DFT results

Formula, Symmetry, Case, Functional, Remark, Valence band maximum below the vacuum level [eV]
CsCNO, Pnma, "(100) surface, 3.9 Å film", PBEsol, -, 5.90
InGaSSe, R3m, "2D sheet, 2-layer stack", r²SCAN+D3(BJ), doubtful, 6.44
ferroelectric sodium nitrite (010) surface, -, 13.5 Å thick layer, PBEsol, -, 6.26
rock-salt sodium bromide (001) surface, Fm-3m, 14.8 Å thick layer, PBE+D3, -, 6.35